polar orthorhombic (Pca21) Hf₀.₅Zr₀.₅O₂ with Ce on 6.25% of the cation sites, (111) film at +3% biaxial strain, one quasi-random Hf15Zr15Ce2O64 cell
functional: PBEsol
remark: not checked against measurements
direction-averaged clamped-strain static permittivity: 31.3
κ along the surface normal of the film (static, fixed strain): 29.6
average high-frequency dielectric constant ε∞: 5.47
long-axis (a) static dielectric constant, strain-clamped: 24.2
constant-strain static dielectric constant, b-axis component: 34.1
static dielectric constant along the polar c axis at fixed strain: 35.8

reaction Si2* → 2 Si* on Si-terminated C54-TiSi2(111)
functional: harmonic transition-state theory on r²SCAN+rVV10//rev-vdW-DF2
remark: the same calculation in rev-vdW-DF2 missed its lab check on barriers; the saddle has no imaginary mode on a rigid slab; the surface itself rearranges
log10 of the forward rate constant in s⁻¹ at 200 °C: 6.2
log10 of the forward rate constant in s⁻¹ at 300 °C: 7.4
log10 of the forward rate constant in s⁻¹ at 400 °C: 8.2

hydroxylated monoclinic ZrO2(-111), with 4.5 bridging OH per nm², HfCl4 adsorbed on a full inhibitor layer of trimethoxy(propyl)silane (bound by Si(nPr)(OMe)3 + H* → SiC5H13O2* + CH4O; 2.3 per nm²), less one molecule per cell,, 1.33 nm² cell
functional: ωB97M-V//r²SCAN+rVV10
remark: not checked against measurements
ΔE_ads for the molecularly adsorbed state (negative = stable): -3.52 eV

gaseous Ti(SH)3⁻, triplet, anion of: tris(sulfanyl)titanium
functional: r²SCAN-D4//ωB97X-D3(BJ)
remark: the singlet is spin-contaminated, so the true gap is probably about twice this
singlet–triplet electronic energy gap (ES − ET): 0.24 eV

RhSi (Pnma, no. 62), Siᵢ defect
functional: RPBE + dilute-defect thermodynamics
remark: not checked against measurements; may not be converged with the cell's size; may depend on the cell's size
E_f,eff (low T, stoichiometric composition): 2.64 eV

amorphous oxide of In and Ga in the atomic ratio 1:1, O atom (bonded to 1 In and 2 Ga; 3.74 Å from the defect) (the lower in coupling of 2 such) at interstitial H (charge +1; as a hydroxyl; nearest metals Ga at 2.3 Å, Ga at 2.3 Å, Ga at 2.5 Å, Ga at 2.9 Å and In at 3.2 Å)
functional: HSE06 on r²SCAN geometries
remark: such values missed their lab check; a learned potential made the glass
¹⁷O quadrupolar coupling constant C_Q: 5.46 MHz

AlNi (Pm-3m, no. 221), freestanding 0.4 nm (110) film, 2 atomic layers
functional: r²SCAN
relaxed interlayer spacing d_1,2 (layers numbered from the top): 1.990 Å

(Ga, F) co-substituted perovskite BaTiO₃ (1 Ga on Ti sites and 1 F on O sites per 8 formula units), lowest arrangement found, stress-free, space group Cm, pseudocubic axes a ≤ b ≤ c, single domain at 0 K and fixed strain
functional: PBEsol
remark: the same calculation in r2SCAN+rVV10 missed its lab check; functionals disagree over twofold along one direction; the cell is polar, so this may be a frozen ferroelectric's response
lowest principal value of the static dielectric constant κ: 28.1
intermediate principal static dielectric constant: 117
largest principal zero-frequency dielectric constant: 149

gas-phase reaction SiCl(CH3)3 + Si(OH)(NH2)3 → Si(CH3)3(OSi(NH2)3) + HCl, second reactant: a molecular model of a silanol on nitride; surface modeled: silicon nitride
functional: ωB97X-D3(BJ)
d(Si-Cl) for the reacting bond of reactant 1: 2.08 Å
MBO of the reacting Si–Cl bond in reactant 1: 1.09
Hirshfeld charge of Si in the first reactant: 0.39 e
bond distance d(H–O) (reactant 2, reacting bond): 0.96 Å
MBO of the reacting H–O bond in reactant 2: 0.94

Te-doped GaAs (F-43m, 8.1×10²⁰ cm⁻³, 3.7% of As sites substituted), periodic array of neutral dopants, at the undoped r2SCAN lattice, no spin-orbit coupling
functional: r²SCAN
remark: not checked against measurements; the sampled k-points may miss some valleys
Fermi energy above the conduction band edge for jellium doping of the pure host to the same electron density: 0.776 eV

breaking of the Si–O bond by an aqueous HF₂⁻ ion in a SiF₃-OSi(NH₂)₃ cluster representing silicon oxynitride, 3 further explicit waters, etchant at 1 mol/L, an alternative to the lowest path found, associative path
functional: LC-ωPBE-D3(BJ)/SMD//B3LYP-D4
remark: this method missed its lab check; rough, as a constrained structure stands in for a saddle
activation free energy at 25 °C (largest rise from the reactants or any earlier minimum): 62.8 kJ/mol

Ni₂Si (Pnma, no. 62), 0.2 at.% excess Ni
functional: r²SCAN + dilute-defect thermodynamics
remark: this method missed its lab check on diffusion in compounds
effective activation energy for diffusion via Ni vacancies along the b axis at 300 °C (formation + migration): 2.14 eV
effective activation energy for diffusion via Si vacancies along the b axis at 300 °C (formation + migration): 2.44 eV
effective activation energy for diffusion along b via the Ni antisite-vacancy pair at 300 °C (formation + migration): 1.55 eV
effective activation energy for diffusion along b via the Si antisite-vacancy pair at 300 °C (formation + migration): 5.56 eV
sum of effective formation and migration energies for Ni interstitial diffusion along b at 300 °C: 3.33 eV
sum of effective formation and migration energies for Si interstitial diffusion along b at 300 °C: 5.70 eV

(22-41)[1-100] symmetric tilt grain boundary in hcp Ti
functional: RPBE
remark: the same calculation in r2SCAN missed its lab check; may depend on the cell's size
specific grain boundary energy: 0.586 J m⁻²

*CH₂OH → *CH₂ + *OH on the Si-terminated (112) facet of tetragonal-phase WSi₂
functional: r²SCAN+rVV10//rev-vdW-DF2
remark: not checked against measurements; the surface itself rearranges
reaction energy with each species adsorbed separately: -1.64 eV

amorphous phase of In-Ga-Zn-O with 1:3:6 cation stoichiometry, In atom (with a share of the trapped electrons; neighbours O at 2.14, 2.20, 2.27 and 2.35 Å; nearest metal Zn at 2.58 Å; 3.4 Å from the defect) at an O vacancy holding one H (charge -1; as H on metal; the missing O was bonded to 1 In, 1 Ga and 1 Zn; nearest metals Ga at 2.1 Å, Zn at 2.3 Å, Zn at 3.1 Å, In at 3.4 Å and Zn at 3.5 Å)
functional: HSE06 ΔSCF on r²SCAN geometries
remark: not checked against measurements; a learned potential made the glass; it may ionize in a larger cell; metals trap two of the electrons, and in HSE06 such forms are almost never as stable as charge +1; without the cell's charged background, about 0.2 eV higher per unit of positive charge
core-electron binding energy shift ΔCEBE of In 3d from the In mean in the defect-free film: -0.99 eV

HfLa₃Sb₅ (P6₃/mcm, no. 193), r2SCAN structure
functional: r²SCAN + spin-orbit coupling
remark: without dispersion, so weakly bound layers or chains may lie too far apart
average Fermi velocity: 7.04 ×10⁵ m/s

underdense amorphous InGaZnO₄ of density 5.24 g/cm³, O atom (bonded to 3 In and 1 Zn; 3.63 Å from the defect) at an O vacancy (charge 0; the missing O was bonded to 2 Ga and 1 Zn; nearest metals Zn at 1.5 Å, Ga at 1.5 Å, Ga at 2.6 Å, In at 3.3 Å and In at 3.8 Å)
functional: HSE06 on r²SCAN geometries
remark: such values missed their lab check; a learned potential made the glass; includes a lasting rearrangement of the glass
¹⁷O quadrupolar coupling constant C_Q: 3.79 MHz

palladinite (PdO)
functional: PBEsol + Boltzmann transport with electron-phonon scattering
remark: the same calculation in r2SCAN missed its lab check on Hall coefficients for a constant mean free path; it has a gap, or nearly one, in some functional, so may be no metal
ordinary RH (B ∥ a, B → 0, 295 K): -3.91 ×10⁻¹⁰ m³/C
ordinary Hall coefficient R0 in the low-field limit (T = 295 K, H ∥ c, negative for electrons): 40.6 ×10⁻¹⁰ m³/C
direction-averaged initial slope dρ_H/dB of the ordinary Hall resistivity at 295 K (negative if electron-like): 10.9 ×10⁻¹⁰ m³/C
295 K Hall mobility calculated from directional means (phonon scattering only): 49 cm² V⁻¹ s⁻¹

reaction Ti(CH3CH(CH3)O)3N* + H* → Ti(CH3CH(CH3)O)2N* + CH3CH(CH3)OH* on N/Ti-terminated TiN(100)
functional: RPBE//rev-vdW-DF2
remark: the saddle is only one stage's, and another may be higher; DFT didn't follow the whole path
activation energy relative to the separately adsorbed reactants: 0.97 eV

gas-phase elimination of atomic chlorine from SeCl₃⁺ yielding SeCl₂⁺
functional: ωB97M-V//ωB97X-D3(BJ)
remark: not checked against measurements
ΔE of dissociation at 0 K: 2.23 eV

gaseous ScCl2(OMe)
functional: PBE0-D3(BJ)
d_Sc-Cl (central atom-ligand bond): 2.302 Å
d_Sc-O (central atom-ligand bond): 1.817 Å
IAO charge on the central Sc: 1.36 e
q_Bader(Sc), central atom: 2.04 e

SiH₃SiH* on Co/Si-terminated CoSi₂(110)
functional: r²SCAN+rVV10//rev-vdW-DF2
remark: the same calculation in rev-vdW-DF2 missed its lab check; some starts fell apart, so it may be short-lived
formation energy w.r.t. SiH₄(g) + H₂(g): -1.93 eV

AlIr (Pm-3m, no. 221), substitutional Hf on the Al sublattice at an anti-phase boundary on (110), with a shift of 1/2[1-11], after sliding sideways from the ideal structure
functional: r²SCAN
Q_Bader(Hf), site nearest the fault plane: 1.79 e
d_min(Hf–X) at the site nearest the fault plane, X = any neighboring atom: 2.622 Å
net atomic charge of Hf from Bader analysis, far from the fault: 1.81 e
distance between Hf and its closest neighboring atom, far from the fault: 2.653 Å
relaxation volume at a bulk-like site far from the fault plane: 9.1 Å^3

amorphous TiO2 with 4.1 OH per nm², reaction O-H* + RuO4 → O-RuO3(OH)*, 1.46 nm² cell, gas at 10 Pa
functional: transition-state theory on HSE06-D3(BJ)//r²SCAN+rVV10
remark: r2SCAN+rVV10 missed its lab check on sticking probabilities; its electronic state is in doubt; one patch of a glass that a learned potential made; the product can fall back, so it assumes a further step that takes 1 s
log10 of the net rate per site in s⁻¹ at 150 °C, for this reaction in the absence of competing ones: -18.9
log10 of the net rate per site in s⁻¹ at 250 °C, for this reaction in the absence of competing ones: -17.9
log10 of the net rate per site in s⁻¹ at 350 °C, for this reaction in the absence of competing ones: -17.2
log10 of the net rate per site in s⁻¹ at 450 °C, for this reaction in the absence of competing ones: -16.7

a free-standing (001) film of 6 cation layers cut from non-polar orthorhombic (Pbcn) Hf0.5Zr0.5O2, indexed on a 5.0 × 5.7 × 5.2 Å cell, Hf and Zr in alternate planes, with 1 H2O taken up on each face per 28 Å² cell
functional: r²SCAN+rVV10
remark: the same calculation in HSE06 missed its lab check; sensitive to the arrangement of H; the k-mesh can miss a band edge
ionisation energy I from bulk Ev (mean of top and bottom faces): 6.62 eV

aqueous-phase [Ni(H₃SiO₄)₂(H₂O)₄], octahedral, triplet, ligand bound by 1 O and 1 OH, protonated at O ×5 and coordinated O; ligand, in any protonation state: silicate
functional: B3LYP-D4/C-PCM with 12 explicit outer waters
avg. d(Ni–O_ligand): 2.062 Å
mean bond length from Ni to the ligand's OH: 2.119 Å
average Ni–O distance to the coordinated water molecules: 2.124 Å
number of solute–H···OH₂ hydrogen bonds to the outer waters: 10
number of H-bonds accepted from outer-shell waters: 9

3C-SiC (F-43m) with Te on 3.12% of the Si sites (1.5×10²¹ cm⁻³), periodic array of neutral dopants, at the undoped r2SCAN lattice, site symmetry -43m, no spin-orbit coupling
functional: LAK on r²SCAN geometries
remark: not checked against measurements; another form is close in energy, and other methods may prefer it
Fermi energy above the conduction band edge for jellium doping of the pure host to the same electron density: 0.952 eV

H adatom on CH₃-precovered, Al-terminated RuAl(100) (7.4 CH₃ per nm²), 1.07 nm² cell
functional: rev-vdW-DF2
shortest H–Ru bond length between adsorbate and surface: 1.65 Å

reaction Mo(N(CH3)2)4* + H* → Mo(N(CH3)2)3* + HN(CH3)2* on Mo(110) precovered with 4.6 H per nm², 1.75 nm² cell
functional: r²SCAN+rVV10//rev-vdW-DF2
remark: the same calculation in rev-vdW-DF2 missed its lab check on clean surfaces' barriers; the clean surface's cell may differ in width
coverage-induced shift of the transition-state energy from its clean-surface value, both relative to the gas phase: 0.03 eV

β-Si3N4(0001) with 6.0 NH2 and 6.0 NH per nm², Si atom (in C4H12NSi; bonded to N and 2 C, and to N of the surface) of the adsorbed product of the step N-H* + SiMe2(NMe2)2 → N-SiMe2(NMe2)* + HNMe2, coverage 0.67 per nm²
functional: r²SCAN on r²SCAN+rVV10 geometries
remark: the product may have lower forms
ground-state q_Bader(Si): 2.95 e
final-state Bader charge of Si, including the core-hole charge: 2.49 e
increase in the adsorbate's Bader electron population with the core hole (an overestimate of the charge transfer): 0.30

Ta at the (11-22)[1-100] symmetric tilt grain boundary in hcp Ru, substituting on the most compressed Ru site, one solute atom per 0.95 nm²
functional: r²SCAN
remark: this method missed its lab check
E_seg relative to a substitutional site in bulk Ru (negative if bound): -0.03 eV

antipolar orthorhombic (Pbca) ZrO2 with Sr on 6.25% of the cation sites and compensating vacancies on 3.12% of the O sites, with the dopants filling adjacent cation planes in turn, normal to the polar phase's b axis, stress-free, Zr30Sr2O62 cell
functional: PBEsol
remark: not checked against measurements
shortest edge length of the pseudo-cubic unit cell: 5.037 Å
intermediate axis length of the pseudocubic unit cell: 5.129 Å
long-axis lattice parameter of the pseudocubic cell: 5.276 Å